Compound; Symmetry; Case; Functional; Remark; Result
triclinic La₄PdSeSO; P1̄; -; mBEEF; -; electronic DOS in a window of about ±0.4 eV centered on the Fermi energy 0.597 states/eV per atom
tetragonal BZO (BaZrO₃); I4/mcm; Sr incorporated on the Zr sublattice (Sr_Zr), 1 in 8; DFT-PBEsol; -; "unit-cell parameter a 5.937 Å; lattice parameter c 8.520 Å; average bond length at the dopant site (6 nearest neighbors) 2.316 Å; relative change in mean atomic volume 3.047 %"
WVS4; Cm; sheet, 1 layer; PBEsol+DMFT; -; "largest screened d-shell local moment in the paramagnetic phase 0.324 μ_B; max. instantaneous d moment 1.802 μ_B; quasiparticle mass renormalization 1.239"
Zr2SnS6; P-3m1; Se substituting for S (site 3 of 3), 1 in 24; r2SCAN+D3(BJ); -; ΔE_sub 0.48 eV
tetragonal Rh₄Ni(100) surface; I4/m; 8.8 Å film; HSEsol; doubtful: it includes the strain energy of another functional's geometry; surface energy 3.06 J/m^2
monoclinic VHf₂Se₂S₄; C2/m; -; hybrid DFT (HSE06); doubtful: it includes the strain energy of another functional's geometry; formation energy from the elements -1.40 eV/atom
trigonal TiSn₄Se₁₀; P3̄m1; neutral interstitial H (Hᵢ), 45-atom cell, from the pure elements; r2SCAN+rVV10; -; energy of formation 0.83 eV
Cd3InGaO6; R3m; N substituting for O (site 5 of 6), 16.7% N; MN15-L; -; total magnetization of the cell 1 μ_B